DFT results

PET-OMAD-S+D3(BJ) (machine-learned potential) predicts that LaTeCl [No. 186] has a bulk modulus of 51 GPa.